r²SCAN+D3(BJ) run on WTa2VC3 (space group #160) finished: N(E) within ~0.2 eV of EF = 0.400 states/eV per atom
DFT (LDA) run on LiMgCuSn (space group F-43m), on the lattice of LiMgPtSn finished: N(E) within ~0.2 eV of EF = 0.171 states/eV per atom, average electron speed at the Fermi level = 8.345 10⁵ m/s
DFT-r2SCAN run on La2AgGa3 (space group P3m1), at 1.5 GPa finished: N(E) within ~0.2 eV of EF = 0.231 states/eV per atom
AM05 run on CdZnPb2As4 (space group #82) finished: N(E) within ~0.2 eV of EF = 0.078 states/eV per atom
TPSS run on TaNbAu2 (space group P4/mmm) (remark: doubtful) finished: N(E) within ~0.2 eV of EF = 0.756 states/eV per atom, average electron speed at the Fermi level = 4.407 10⁵ m/s
DFT-HSE06 run on Nb8Al (space group Fmmm) finished: N(E) within ~0.2 eV of EF = 0.735 states/eV per atom
DFT-r2SCAN run on HgInPTe (space group #160) finished: N(E) within ~0.2 eV of EF = 0.027 states/eV per atom
DFT-HSE06 run on Heusler HfPd2Sn (space group #225), +0.8% equibiaxial strain in (001) finished: N(E) within ~0.2 eV of EF = 0.303 states/eV per atom, average electron speed at the Fermi level = 6.255 10⁵ m/s, energy relative to the unstrained structure = 0.078 meV per atom, avg. in-plane stress (+ = tension) = 0.135 GPa
rSCAN run on ZrAuZn2 (space group F-43m) finished: N(E) within ~0.2 eV of EF = 0.344 states/eV per atom, average electron speed at the Fermi level = 6.626 10⁵ m/s
DFT-PBEsol run on CaGeN (space group P4/nmm), +3% uniaxial strain along [001], other dimensions held finished: N(E) within ~0.2 eV of EF = 0.178 states/eV per atom, energy relative to the unstrained structure = 10.99 meV per atom, uniaxial tensile stress (negative in compression) = 7.067 GPa
vdW-DF run on TaAgPtZn (space group #119), in the unit cell of TaRhPtZn finished: N(E) within ~0.2 eV of EF = 0.354 states/eV per atom, average electron speed at the Fermi level = 2.758 10⁵ m/s
vdW-DF-cx run on SrMgAu2Ga2 (space group #164) finished: N(E) within ~0.2 eV of EF = 0.373 states/eV per atom
DFT-PBEsol run on La4NiAl3 (space group #25), in the unit cell of La4NiGa3 finished: N(E) within ~0.2 eV of EF = 1.061 states/eV per atom
DFT-HSE06 run on NiPt4Al5 (space group P4/mmm) finished: N(E) within ~0.2 eV of EF = 0.294 states/eV per atom
DFT-PBEsol run on Pb2CdSnTe4 (space group #99), -0.8% equibiaxial strain in (110) finished: N(E) within ~0.2 eV of EF = 0.132 states/eV per atom, energy relative to the unstrained structure = 1.646 meV per atom, avg. in-plane stress (+ = tension) = -1.074 GPa
OFR2 run on PtRh2 (space group #164) finished: N(E) within ~0.2 eV of EF = 1.565 states/eV per atom, average electron speed at the Fermi level = 4.045 10⁵ m/s
DFT-HSE06 run on MoPt3 (space group P4/mmm) finished: N(E) within ~0.2 eV of EF = 0.515 states/eV per atom, average electron speed at the Fermi level = 7.839 10⁵ m/s
MS1 run on TaAl (space group #65) finished: N(E) within ~0.2 eV of EF = 0.348 states/eV per atom, average electron speed at the Fermi level = 5.869 10⁵ m/s
optPBE-vdW run on NbIrSi2 (space group #26) finished: N(E) within ~0.2 eV of EF = 0.355 states/eV per atom
rSCAN run on ZnZrIrNi (space group #216) finished: N(E) within ~0.2 eV of EF = 0.616 states/eV per atom, average electron speed at the Fermi level = 4.462 10⁵ m/s
HSEsol run on TiNb2Sn (space group #131) finished: N(E) within ~0.2 eV of EF = 0.796 states/eV per atom
DFT-HSE06 run on Ni6Ge2Si (space group #189), -1% equibiaxial strain in (0001) finished: N(E) within ~0.2 eV of EF = 0.211 states/eV per atom
DFT-r2SCAN run on Ge6SiC (space group #156), -0.75% equibiaxial strain in (0001) finished: N(E) within ~0.2 eV of EF = 0.061 states/eV per atom, energy relative to the unstrained structure = 1.417 meV per atom, avg. in-plane stress (+ = tension) = -1.553 GPa
MS2 run on ScIrSn (space group #216) finished: N(E) within ~0.2 eV of EF = 1.071 states/eV per atom, average electron speed at the Fermi level = 3.491 10⁵ m/s